Compound  Theory  Remark  Activation energy for adatom exchange with a surface atom [eV]
single Ru adatom on Al(1 ML, pseudomorphic)/Cu(111)  r²SCAN+rVV10  not checked against measurements; the adatom is metastable, as it's lower once it enters or rearranges the surface; it may sink or react before it hops; the adatom is partly embedded, or the surface buckles under it; the added element's arrangement is assumed  0.000
single Mo adatom on Cu(1 ML, pseudomorphic)/Rh(111)  r²SCAN+rVV10  not checked against measurements; the adatom is metastable, as it's lower once it enters or rearranges the surface; it may sink or react before it hops; it's partly embedded in the top layer; the program warned about an electronic state; the slab's magnetism may be an artefact; the added element's arrangement is assumed  0.112
lone Cu adatom on two epitaxial Pd monolayers strained to the in-plane lattice of the underlying W(110)  r²SCAN+rVV10  not checked against measurements; probably depends on the cell's size; the added element's arrangement is assumed  0.765
single W adatom on the Ta_0.75Sn_0.25 top layer of Ta(110)  r²SCAN+rVV10  not checked against measurements; the added element's arrangement is assumed  0.984
single Ir adatom on the Ir_0.75Si_0.25 surface alloy on Ir(111) (alloyed in the top layer only)  RPBE  not checked against measurements; probably depends on the cell's size; the added element's arrangement is assumed  0.329